Simulation summary

Formula & Case & Method & Remark & Energy relative to the polar o-phase (Pca2_1) film [meV per formula unit] \\
\hline
o-HfO2 (Pca2₁, polar) & clamped to the polar phase's (001) plane at -3% biaxial strain, in its own lowest orientation & r2SCAN+rVV10 & not checked against measurements & -67.8 \\
Ba-doped monoclinic ZrO2 (P21/c) with Ba on 3.12% of cation sites and charge-compensating vacancies on 1.56% of O sites & clamped to the polar phase's (001) plane at -2% biaxial strain, in its own lowest orientation, one quasi-random Zr31BaO63 cell & DFT-LDA & not checked against measurements & -13.5 \\